cubic Y2O3, substitutional tin on the yttrium site, Y site with 6 O ligands, mean bond length 2.28 Å, net spin moment 1 μB when the charge is -2 and 0 μB when it is -3 / HISS (remark: one charge is never the lowest (negative U)) / ΔQ (-2/-3): 2.19 amu^½ Å / largest atomic displacement between the -2 and -3 charge states: 0.18 Å
hydroxylated wurtzite ZnO(0001), with 5.6 bridging OH per nm², ordered monolayer of the silanetriol C10H7F17O3Si (O-H* + R-Si(OH)3 → O-Si(OH)2R* + H2O, R = 1H,1H,2H,2H-perfluorodecyl), surface density 3.7 molecules per nm², 2 in each cell / BEEF-vdW on rev-vdW-DF2 geometries (remark: this kind of calculation missed its lab check; the polar slab has an unscreened field; such changes were mostly too negative; the silanes aren't cross-linked; protons moved, so the layer isn't quite the equation's product; includes a rearrangement of the surface) / vacuum level shift ΔE_vac on coating, excluding band bending: 4.22 eV
V2AlC (P63/mmc), substitutional calcium on the aluminum site / PBEsol on r2SCAN geometries (remark: not checked against measurements) / Ca impurity formation energy, referenced to bulk Ca and bulk Al: 2.91 eV
ScF3(100) surface at its five-coordinated site, ligand transfer F* + AlCl(CH3)2 → Cl* + AlF(CH3)2, which hands Cl to a top Sc atom (originally bonded to 5 F; already with 1 Cl in place of as many F), simulation cell with a 1.62 nm² cross-section parallel to the surface / r2SCAN+rVV10 (remark: not checked against measurements; other bonds change too) / energy of reaction between the separated reactants and the separated products: 0.14 eV / energy change from the separated reactants to the products as adsorbed, desorption not included: -1.76 eV / desorption energy of the product molecule: 1.90 eV
Zn2SnO4 (P4122) with Si on 3.12% of the Zn sites (7.7×10²⁰ cm⁻³), periodic array of neutral dopants, site beside 4 O, at the undoped r2SCAN lattice, site symmetry 2, no spin-orbit coupling / TASK on r2SCAN geometries (remark: not checked against measurements; another form is close in energy, and other methods may prefer it) / EV(doped) − EV(undoped) with the host cores aligned: -0.024 eV / spectral weight retained by the valence band edge: 90 % / projection of the VBM state onto Si: 0.0 % / energy shift of the bottom of the conduction band on doping, with the cores of the host atoms lined up: -0.170 eV / unfolded weight at the conduction band edge Ec: 97 % / atom-projected weight of Si at the conduction band edge EC: 0.9 %
Mo(PhEt)2 adsorbed on Mo(321) precovered with 0.6 PhEt per nm², 1.67 nm² cell, PhEt: ethylbenzene / optB88-vdW//rev-vdW-DF2 (remark: the same calculation in rev-vdW-DF2 missed its lab check on clean surfaces; an adsorbate's ring lies on the surface, and has nearly left its metal) / binding energy to the surface (negative if bound): -5.40 eV / change in E_ads with respect to the pristine surface (positive = less strongly bound): 0.13 eV
Hf-site Ga near the a-HfO2/a-InGaZnO4 interface, within a-HfO2, 5.9 Å beyond interface 2, first shell of 7 O / HISS (remark: one site in one model; involves a charge at which the stack's own anions bond to each other; the same calculation in HSE06 missed its lab check) / defect level (+1/-1) above EV of a-InGaZnO4: 2.05 eV
amorphous 1:1:4 indium-gallium-zinc oxide, O atom (bonded to 2 In and 2 Zn; 3.67 Å from the defect) at an O vacancy with one H 3.6 Å away (charge -1; as H on metal; the missing O was bonded to 2 In and 2 Zn; the metals nearest to the vacant site are In at 1.8 Å, In at 2.1 Å, Zn at 2.3 Å, Zn at 2.4 Å and In at 3.5 Å) / r²SCAN (remark: such values missed their lab check; a learned potential made the glass; it may ionize in a larger cell; metals trap two of the electrons, and in HSE06 such forms are almost never as stable as charge +1) / NQCC C_Q for ¹⁷O: 3.37 MHz / quadrupolar asymmetry: 0.72
ZB GaAs, defect pair of a gallium-on-arsenic antisite defect and a gallium-on-arsenic antisite defect, charge 0, spin 1, about Cs symmetry, nucleus: Ga with 4 As at 2.45 to 2.47 Å, 6.13 Å from the atom with the most spin / HSE06 (remark: the ground state is unsure; the isotropic part lacks core polarization) / ⁶⁹Ga principal hyperfine coupling constant (smallest in magnitude): 19.5 MHz / intermediate-magnitude principal value of the ⁶⁹Ga hyperfine tensor: 20.1 MHz / ⁶⁹Ga principal hyperfine coupling constant (largest in magnitude): 39.2 MHz
OsAl (Pm-3m), freestanding 3.03 nm thick membrane with (111) surface orientation, made, 35 atomic planes, both outermost planes Al, [10-1] transport at 300 K, from projections onto atom-centered spheres / r²SCAN / layer-resolved ballistic conductance fraction (layer 25 from the top, Al plane): 0.2 % / layer-resolved ballistic conductance fraction (layer 26 from the top, Os plane): 5.4 % / layer-resolved ballistic conductance fraction (layer 27 from the top, Al plane): 0.1 % / layer-resolved ballistic conductance fraction (layer 28 from the top, Os plane): 5.3 % / layer-resolved ballistic conductance fraction (layer 29 from the top, Al plane): 0.1 % / layer-resolved ballistic conductance fraction (layer 30 from the top, Os plane): 5.5 %
2H-MoSe2 (P63/mmc) with I on 2.08% of the Se sites (6.7×10²⁰ cm⁻³), bulk layered crystal, periodic array of neutral dopants, at the undoped r2SCAN+rVV10 lattice, no spin-orbit coupling / TASK on r2SCAN+rVV10 geometries (remark: not checked against measurements; its carriers are neither clearly free nor bound) / magnetic moment per impurity atom: 0.87 μ_B / magnetic moment of the iodine atom: 0.03 μ_B / magnetization on the sites adjacent to I: 0.81 μ_B
C (Fd-3m), defect pair of a sulfur substitutional and a magnesium substitutional, charge -1, spin 1/2, about Cs symmetry, nucleus: C with 4 C at 1.47 to 1.57 Å, 2.89 Å from the atom with the most spin, mean of 2 alike / PBEsol on HSE06 geometries (remark: this charge is never the stable one; probably depends on the cell's size) / ¹³C isotropic hyperfine parameter a_iso: 31.9 MHz / b(¹³C) (where A∥ = a + 2b): 0.34 MHz / spin density integrated over the atom's Voronoi cell: 0.006 electrons